Computed values

* the aqueous reaction SiF2(OH)(CH3) + S(O)2(OH)(OOH) → SiF2(OH)(OCH3) + H2SO4, undissociated molecules at 1 mol/L in pure water, no explicit solvent: LC-ωPBE-D3(BJ)/SMD//B3LYP-D4 (remark: checked against only a few measurements) free-energy change ΔG from reactants to products at 25 °C -339.5 kJ mol⁻¹
* aqueous-phase reaction H2O + Si(OH)3(N(CH3)(SiH3)) → SiH3(NHCH3) + Si(OH)4, undissociated molecules at 1 mol/L in pure water, no explicit solvent: LC-ωPBE-D3(BJ)/SMD//B3LYP-D4 (remark: checked against only a few measurements) free-energy change ΔG from reactants to products at 25 °C -40.9 kJ mol⁻¹
* aqueous-phase reaction H2O2 + Si(OH)3(OP(O)(OH)2) → H3PO4 + Si(OH)3(OOH), undissociated molecules at 1 mol/L in pure water, no explicit solvent: LC-ωPBE-D3(BJ)/SMD//B3LYP-D4 (remark: checked against only a few measurements) free-energy change ΔG from reactants to products at 25 °C 20.6 kJ mol⁻¹
* aqueous-phase reaction between HCl and GeF2(OH)(OSiH3) forming SiH3(OH) and GeF2Cl(OH), undissociated molecules at 1 mol/L in pure water, no explicit solvent: r2SCAN-D4/SMD//B3LYP-D4 (remark: checked against only a few measurements) free-energy change ΔG from reactants to products at 25 °C -24.3 kJ mol⁻¹
* the aqueous reaction SiF2(CH3)(OSiH3) + H3PO4 → SiF2(CH3)(OP(O)(OH)2) + SiH3(OH), undissociated molecules at 1 mol/L in pure water, no explicit solvent: DLPNO-CCSD(T)/CBS//B3LYP-D4 plus ωB97M-V/SMD solvation (remark: checked against only a few measurements) free-energy change ΔG from reactants to products at 25 °C 18.1 kJ mol⁻¹
* the aqueous reaction H2O + Hf(OH)3(OHfF3) → HfF3(OH) + Hf(OH)4, undissociated molecules at 1 mol/L in pure water, no explicit solvent: ωB97M-V/C-PCM//B3LYP-D4 (remark: checked against only a few measurements) free-energy change ΔG from reactants to products at 25 °C 14.4 kJ mol⁻¹
* aqueous-phase reaction between Si(OH)2(NH2)(NHSiH3) and H2O2 forming SiH3(NH2) and Si(OH)2(NH2)(OOH), undissociated molecules at 1 mol/L in pure water, no explicit solvent: LC-ωPBE-D3(BJ)/SMD//B3LYP-D4 (remark: checked against only a few measurements) free-energy change ΔG from reactants to products at 25 °C -11.6 kJ mol⁻¹
* the aqueous reaction HCl + Sn(OH)3(OSnF2(OH)) → SnF2Cl(OH) + Sn(OH)4, undissociated molecules at 1 mol/L in pure water, no explicit solvent: ωB97M-V/SMD//B3LYP-D4 (remark: checked against only a few measurements) free-energy change ΔG from reactants to products at 25 °C -59.6 kJ mol⁻¹, electronic reaction energy -42.4 kJ mol⁻¹
* solution-phase reaction SiF3(OHf(OH)3) + H3PO4 = SiF3(OP(O)(OH)2) + Hf(OH)4 (as written, in water), undissociated molecules at 1 mol/L in pure water, no explicit solvent: PBE0-D3(BJ)/SMD//B3LYP-D4 (remark: checked against only a few measurements) free-energy change ΔG from reactants to products at 25 °C 52.3 kJ mol⁻¹
* aqueous-phase reaction between H2O2 and Si(OH)3(SiH2F) forming H2O and Si(OH)3(OSiH2F), undissociated molecules at 1 mol/L in pure water, no explicit solvent: ωB97M-V/SMD//B3LYP-D4 (remark: checked against only a few measurements) free-energy change ΔG from reactants to products at 25 °C -582.2 kJ mol⁻¹, electronic reaction energy -600.5 kJ mol⁻¹
* aqueous-phase reaction between HF and Zn(OH)(TeH)(H2O)2 forming ZnF(OH)(H2O)2 and TeH2, undissociated molecules at 1 mol/L in pure water, no explicit solvent: ωB97M-V/SMD//B3LYP-D4 (remark: checked against only a few measurements; the continuum hydrates HF too weakly) free-energy change ΔG from reactants to products at 25 °C 16.9 kJ mol⁻¹, electronic reaction energy 31.7 kJ mol⁻¹
* aqueous-phase reaction between S(O)2(OH)(OOH) and GeH4 forming H2SO4 and GeH3(OH), undissociated molecules at 1 mol/L in pure water, no explicit solvent: r2SCAN-D4/SMD//B3LYP-D4 (remark: checked against only a few measurements) free-energy change ΔG from reactants to products at 25 °C -365.7 kJ mol⁻¹
* aqueous-phase reaction between H2O and HfF3(NH2) forming NH3 and HfF3(OH), undissociated molecules at 1 mol/L in pure water, no explicit solvent: DLPNO-CCSD(T)/CBS//B3LYP-D4 plus ωB97M-V/SMD solvation (remark: checked against only a few measurements) free-energy change ΔG from reactants to products at 25 °C -73.7 kJ mol⁻¹
* reaction between H3PO4 and Ti(OH)3(OTiF2(OH)) forming TiF2(OH)(OP(O)(OH)2) and Ti(OH)4 in aqueous solution, undissociated molecules at 1 mol/L in pure water, no explicit solvent: LC-ωPBE-D3(BJ)/SMD//B3LYP-D4 (remark: checked against only a few measurements) free-energy change ΔG from reactants to products at 25 °C 9.7 kJ mol⁻¹
* aqueous-phase reaction between HF and Si(OH)(GeH3)2(SiH3) forming SiF(OH)(GeH3)(SiH3) and GeH4, undissociated molecules at 1 mol/L in pure water, no explicit solvent: DLPNO-CCSD(T)/CBS//B3LYP-D4 plus ωB97M-V/SMD solvation (remark: checked against only a few measurements; the continuum hydrates HF too weakly) free-energy change ΔG from reactants to products at 25 °C -112.5 kJ mol⁻¹